| compound | space group | system | method | remark | ¹⁷⁷Hf A-tensor eigenvalue of smallest magnitude [MHz] | ¹⁷⁷Hf HFC principal value Aii (second largest in magnitude) [MHz] | largest-magnitude principal value of the ¹⁷⁷Hf hyperfine tensor [MHz] |
|---|---|---|---|---|---|---|---|
| monoclinic HfO2 | #14 | Al incorporated on the Hf sublattice (Al_Hf), charge 0, spin 1/2, about C1 symmetry, nucleus: Hf with 7 O at 2.03 to 2.29 Å, 2.29 Å from the atom with the most spin | HSE | a lower, rearranged state exists; the isotropic part lacks core polarization | -13.9 | -14.5 | -16.6 |